Simulation summary

We ran r2SCAN on substitutional C on the Si site adjacent to substitutional P on the Si site in β-silicon nitride (charge +1, Cs symmetry, atom: the defect's P, with 4 N as neighbours) and found that its on-site force constant along the stiffest axis (all other atoms fixed) is 62.8 eV/Å², its middle eigenvalue of the on-site force-constant matrix with all other atoms held fixed is 40.7 eV/Å² and its smallest eigenvalue of the on-site force-constant matrix with all other atoms held fixed is 37.6 eV/Å².